According to MACE-MPA-0 (machine-learned potential), In$_{2}$Mg$_{6}$C [P4/mmm] has a lowest ω$_{opt}$(Γ) (< 0 if imaginary) of 72.31 cm^-1.
According to HSE, cubic manganese hexafluorozirconate [Fm-3m] (+0.5% biaxial strain in the (001) plane) has a total magnetic moment per atom of 0.6 μB/atom.
At the vdW-DF3-opt1 level, YTlTe$_{2}$ [R3m] shows a K$_{0}$ of 36 GPa.
According to HSE, Ga$_{2}$Sb$_{4}$N$_{3}$As$_{3}$ [Pmm2] has a density of states within about 0.4 eV of the Fermi energy of 0.179 states/eV per atom.
According to v2-sregTM, InBiSe [P21/m] has an effective mass of electrons of 0.13 m₀.
According to HSE, SrW2O6 [C2/m] (-0.5% biaxial strain in the (001) plane) has a computed smallest valence-to-conduction band gap at the same k-point of 2.613 eV, a total energy per atom referenced to zero strain of 0.721 meV per atom and an average in-plane stress (tensile positive) of -1.589 GPa.
According to HSE, Ti$_{2}$CN$_{4}$ [P-3m1] has a mass per unit volume of 3.741 g/cc, a mean NN distance of 1.638 angstrom, a cell parameter a of 3.295 angstrom, a length of lattice vector c of 7.732 angstrom and a mean distance between the titanium site and the 4 closest atoms of 1.972 angstrom.
At the GGA-PBEsol level, Ti$_{2}$HfC [Cmmm] shows a mass per unit volume of 7.835 g/cc, a mean NN distance of 2.131 angstrom, a cell parameter a of 4.572 angstrom, a b of 8.667 angstrom, a length of lattice vector c of 3.062 angstrom and a mean distance between the carbon site and the 6 closest atoms of 2.148 angstrom.